compound; space group; method; heat of formation [eV/atom]
Be1 Li2 N8 Tc4; R-3m; r2SCANh; -0.45
LaCmAu2; P21/m; r2SCAN; -0.86